amorphous SiO₂ with 4.1×10¹⁴ OH/cm², reaction O-H* + AlMe2(OiPr) → O-AlMe(OiPr)* + CH4 (AlMe2(OiPr) = isopropoxodimethylaluminium) at a full inhibitor layer of acetic acid (bound by AcOH + OH* → C2H3O2* + H2O; 3.4 per nm²), less one molecule per cell,, A = 1.45 nm², P = 10 Pa; transition-state theory on ωB97M-V//r2SCAN+rVV10 (remark: not checked against measurements; one patch of a glass that a learned potential made; the slab has a lower form; with estimated vibrations); log10 of the rate constant from the adsorbed state in s⁻¹ at 250 °C: 3.8
amorphous Al₂O₃ with 7.2×10¹⁴ OH/cm², reaction O-H* + MoO2Cl2 → O-MoO2Cl* + HCl at a full inhibitor layer of methanesulfonic acid (bound by MeSO3H + OH* → CH3SO3* + H2O; 3.6 per nm²), A = 1.11 nm², P = 10 Pa; transition-state theory on ωB97M-V//r2SCAN+rVV10 (remark: not checked against measurements; one patch of a glass that a learned potential made; the slab has a lower form; with estimated vibrations); log10 of the rate constant from the adsorbed state in s⁻¹ at 400 °C: -2.0
amorphous Si3N4 with 4.3 NH2 and 4.3 NH per nm², reaction RuO4 → RuO4* (in which the surface's Si-N bond parts) at a full inhibitor layer of HCOOH (bound by HCOOH + NH2* → CHO2* + NH3; 4.3 per nm²), less one molecule per cell,, 1.16 nm² cell, gas at 10 Pa; transition-state theory on optB88-vdW//r2SCAN+rVV10 (remark: not checked against measurements; a higher saddle may lie on the way; from a constrained structure, not a true saddle; its edge-sharing tetrahedra may be unusually reactive; one patch of a glass that a learned potential made; the slab has a lower form; with estimated vibrations); log10 of the rate constant from the adsorbed state in s⁻¹ at 250 °C: -13.4
amorphous HfO₂ with 6.7×10¹⁴ OH/cm², reaction O-[C3H9Si]* + Hf(NMe2)4 → O-Hf(NMe2)3* + [C3H9Si]NMe2 (Hf(NMe2)4 = tetrakis(dimethylamido)hafnium) at a full inhibitor layer of hexamethyldisilazane (bound by SiMe3(NHSiMe3) + H* → SiC3H9* + SiC3H11N; 2.5 per nm²), A = 1.19 nm², P = 10 Pa; transition-state theory on HSE06-D3(BJ)//r2SCAN+rVV10 (remark: not checked against measurements; an unconfirmed saddle; one patch of a glass that a learned potential made; other bonds change too; with estimated vibrations); log10 of the rate constant from the adsorbed state in s⁻¹ at 250 °C: -11.1
clean tungsten (110) surface, reaction MoO2Cl2 → MoO2Cl2* (between the inhibitors) at a full inhibitor layer of butylphosphonic acid (bound by BuPO3H2 → PC4H10O3* + ½ H2; 5.4 per nm²), less one molecule per cell,, A = 1.48 nm², P = 10 Pa; transition-state theory on rev-vdW-DF2//r2SCAN+rVV10 (remark: not checked against measurements; from a constrained structure, not a true saddle; the adsorbed precursor is ionized, so this holds only at about one per cell; the inhibitors move aside, over an unknown barrier; the reference layer relaxed to a lower form; the top may be a constrained point on the way into the layer; with estimated vibrations); log10 of the rate constant from the adsorbed state in s⁻¹ at 400 °C: 6.1
bare Ru(0001), reaction MoCl5 → MoCl4* + Cl* at a full inhibitor layer of acetic acid (bound by AcOH → C2H3O2* + ½ H2; 7.6 per nm²), less one molecule per cell,, 1.57 nm² cell, gas at 10 Pa; transition-state theory on optB88-vdW//r2SCAN+rVV10 (remark: not checked against measurements; from a constrained structure, not a true saddle; the adsorbed precursor is ionized, so this holds only at about one per cell; the inhibitors move aside, over an unknown barrier; the top may be a constrained point on the way into the layer; with estimated vibrations); log10 of the rate constant from the adsorbed state in s⁻¹ at 400 °C: 6.1